Compound, Space group, System, Method, Remark, Result
monoclinic HgZnSeTe, Pm, "neutral vacancy on the tellurium sublattice (next to 3 Hg and 1 Zn), 24-atom cell, μi = μi(pure element)", LDA, doubtful: it includes the strain energy of another functional's geometry, defect formation energy 3.11 eV
InRhO₃ perovskite, -, "(100) surface plane, thickness t = 5.4 Å", HSE, -, CBM depth below vacuum 4.69 eV
orthorhombic Al₅P₂AsSb₂, Imm2, -, optB86b-vdW, -, calculated bandgap 0.76 eV
orthorhombic RuPdGeSi, Pmn2₁, "lead incorporated on the silicon sublattice, 1 in every 8 substituted", PBE0-1/3, -, calculated energy gap between occupied and unoccupied states 0.000 eV
orthorhombic InGa₂AlAs₄, Amm2, "zinc incorporated on the aluminum sublattice, 1 in every 4 substituted", AM05, -, calculated largest eigenvalue gap in the neighborhood of the Fermi level 0.470 eV; calculated energy gap between occupied and unoccupied states 0.000 eV
tetragonal Sr₆InAl, I4/mmm, -, r²SCAN, -, heat of formation -0.17 eV per atom
trigonal In₂AlPSb₂, P3m1, "neutral vacancy on the antimony sublattice (site 2 of 4), 48-atom cell, μi = μi(pure element)", PBEsol+D3(BJ), doubtful: it includes the strain energy of another functional's geometry, defect formation energy 2.10 eV
orthorhombic LaPdIn₄, Cmcm, -, GGA-PBEsol, -, calculated bandgap 0.00 eV
monoclinic HfZrTi₂S₈, C2/m, "isolated sheet, N = 2 layers", r²SCAN+D3(BJ), -, hole effective mass (harmonic mean over directions) 0.229 mₑ
monoclinic Ta₅Mo₂, C2/m, "(001) surface plane, thickness t = 14.3 Å", HSE, -, calculated bandgap 0.00 eV
orthorhombic CaLa₂Zn, Immm, "(010) surface plane, thickness t = 10.8 Å", GGA-PBEsol, -, D(E) averaged from about 0.2 eV below to about 0.2 eV above EF 1.225 states/eV per atom
orthorhombic Hf₂TaNbGe₂, Immm, "scandium incorporated on the hafnium sublattice, 1 in every 10 substituted", GGA-PBEsol, -, substitutional energy 0.00 eV